Within DFT (r2SCAN), Ba$_8$SbAs$_3$ (Amm2, #38) is found to have an average distance from Sb to its 9 nearest neighbors of 3.636 Å.